DFT results

formula  system  theory  remark  ground-state QTAIM charge of Mo [e]  QTAIM charge of Mo in the presence of the core hole, including the hole's charge [e]
clean Mo(110)  surface Mo atom (bonded to 10 Mo, and to 2 C and Ru of the adsorbate; 0.1 Å below the adsorbate-free surface's top heavy atom) beside the adsorbed product of the step Ru(dmbd)(CO)3 → Ru(dmbd)(CO)2* + CO* (dmbd = 2,3-dimethylbutadiene), 0.89 nm⁻² coverage  r2SCAN on r2SCAN+rVV10 geometries  the product may have lower forms  0.35  -0.12